First-principles data

Mg3Pd20Si6 in F-43m by r2SCAN → ΔHf -0.6 eV atom⁻¹
Li2BaMg2Si2 in R-3m by r2SCAN+rVV10 → ΔHf -0.4 eV atom⁻¹
NH4Cu2Mg2Br7 in Pc by HSEsol → ΔHf -1.0 eV atom⁻¹
MgCuGaSn3As6 in P21 by r2SCAN+rVV10 → ΔHf -0.1 eV atom⁻¹
Nb2In4Ga in P4/mbm by r2SCAN → ΔHf -0.2 eV atom⁻¹
Li3Hf2ZrIr3Si3 in P3m1 by r2SCAN → ΔHf -0.9 eV atom⁻¹
Ti7C6 in P-1 by r2SCAN → ΔHf -1.0 eV atom⁻¹
Mg3Se2S in I-4m2 by r2SCAN+rVV10 → ΔHf -1.5 eV atom⁻¹